Computed values

Calculations on AlBNSb (space group Pmm2) with GGA-PBEsol yield a lowest q = 0 optical phonon frequency ν_opt (minus sign if imaginary) of 127.9 1/cm. With PET-OMat-S (machine-learned potential), we obtain for Al₃NiRu₄Ti₂ (space group P4mm, No. 99) a lowest q = 0 optical phonon frequency ν_opt (minus sign if imaginary) of 69.93 1/cm. With HSE06 hybrid DFT, we obtain for MgNiTh2N4 (space group Pmm2) a lowest q = 0 optical phonon frequency ν_opt (minus sign if imaginary) of 49.37 1/cm. With DFT-LDA, we obtain for Zr₄SiC₂Sb (space group P6̄m2, No. 187) a density of states within about 0.2 eV of the Fermi energy of 0.445 states/eV per atom. Calculations on L12 Pt3In (space group Pm-3m) with rev-vdW-DF2 yield a lowest q = 0 optical phonon frequency ν_opt (minus sign if imaginary) of 98.27 1/cm. Calculations on SnZn₆O₈ (space group Fm3̄m, No. 225) with MS1 yield a m_e* of 0.20 m_e. Calculations on GeB₂Se₄ (space group I422, No. 97) with DFT-LDA yield a volume per atom of 18.5 A^3/atom. Calculations on BeZnTe2 (space group I-42d) with GGA-PBEsol yield a lowest q = 0 optical phonon frequency ν_opt (minus sign if imaginary) of 65.51 1/cm, a direction-averaged optical dielectric constant of 8.253, a lattice thermal conductivity at 300 K, averaged over x, y and z of 16.85 W/(m·K), a lattice contribution to the thermal conductivity normal to the c axis at 300 K of 17.15 W/(m·K), a c-axis lattice thermal conductivity at 300 K of 16.25 W/(m·K) and an isotropic average of the lattice thermal conductivity tensor at 300 K in the absence of isotopic disorder of 17.77 W/(m·K).